Simulation summary

Crystal & Symmetry & Case & Functional & Length of the most stretched Cd–Se bond at 0% shear strain [angstrom] & Length of the most stretched Cd–Se bond at 1.4% shear strain [angstrom] & Length of the most stretched Cd–Se bond at 3.5% shear strain [angstrom] & Length of the most stretched Cd–Se bond at 7% shear strain [angstrom] & Length of the most stretched Cd–Se bond at 10.5% shear strain [angstrom] & Length of the most stretched Cd–Se bond at 14% shear strain [angstrom] \\
\hline
CdSe & P6$_{3}$mc & wurtzite structure, in shear on (0001) along [1-100], other stresses relaxed & r2SCAN & 2.659 & 2.659 & 2.660 & 2.663 & 2.668 & 2.677 \\